Simulation summary

a freestanding HfO$_2$ membrane with (001) faces and 6 cation layers, derived from the polar oIII polymorph (Pca2_1) (polar c axis, 1×2 supercell, 1 OH⁻ adsorbed on the positive surface and as many H⁺ on the negative surface per 52 Å² cell) was studied in LDA on r2SCAN+rVV10 geometries (remark: not checked against measurements; sensitive to the arrangement of H), where its E$_{vac}$(P+ face) − E$_{vac}$(P− face) equals 0.73 eV.

Within HSE06 at r2SCAN's lattice, the (N$_{\mathrm{O}}$–H$_{\mathrm{i}}$) defect complex in α-quartz silica (P3$_2$21) (defect charge +1, C1 point symmetry) is found to have a d(H···O) from the defect H to the closest acceptor it faces of 2.265 angstrom and a length of the defect's N-H bond of 1.030 angstrom.

Within DFT-r2SCAN, a Zn atom (bonded to 4 O; 3.00 Å from the defect) at interstitial H (charge -1; as a hydroxyl; nearest metals Ga at 2.4 Å, In at 2.6 Å, In at 2.6 Å, Zn at 3.0 Å and Ga at 3.2 Å) in a-InGaZnO$_4$ (cooling rate 270 K/ps) (remark: such values missed their lab check; a learned potential made the glass; it may ionize in a larger cell; metals trap two of the electrons, and in HSE06 such forms are almost never as stable as charge +1; includes a lasting rearrangement of the glass) is found to have a ⁶⁷Zn quadrupolar coupling constant C_Q of 19.5 MHz and an EFG asymmetry parameter η of 0.22.

Within transition-state theory on rev-vdW-DF2//r2SCAN+rVV10, the reaction C2H3O2* → C2H3O* + O* at a full inhibitor layer of acetic acid (bound by AcOH → C2H3O2* + ½ H2; 7.6 per nm²) on clean Ru(0001) (slab cell with a surface area of 1.57 nm²) (remark: r2SCAN+rVV10 missed its lab check on layers' densities and losses; faster ways of decomposing weren't searched; other bonds change too; the product can fall back, so it assumes a further step that takes 1 s; the products may lie far above their lowest places) is found to have a log10(r$_{net}$ / s⁻¹) per site at 150 °C, competing reactions neglected of -24.0, a log10(r$_{net}$ / s⁻¹) per site at 250 °C, competing reactions neglected of -19.4, a log10(r$_{net}$ / s⁻¹) per site at 350 °C, competing reactions neglected of -16.3 and a log10(r$_{net}$ / s⁻¹) per site at 450 °C, competing reactions neglected of -14.0.

Ge on Si's site next to interstitial Co in diamond cubic Si (Fd-3m) (charge +1, spin 1, about C2v symmetry, nucleus: Si with 4 Si at 2.36 to 2.39 Å and 1 Co at 2.75 Å, 2.75 Å from the atom with the most spin, mean of 4 alike) was studied in DFT-HSE06 (remark: the isotropic part lacks core polarization), where its smallest-magnitude principal value of the ²⁹Si hyperfine tensor equals -6.43 MHz, its ²⁹Si principal hyperfine coupling constant (intermediate in magnitude) equals -7.70 MHz and its ²⁹Si principal hyperfine coupling constant of largest magnitude equals -9.21 MHz.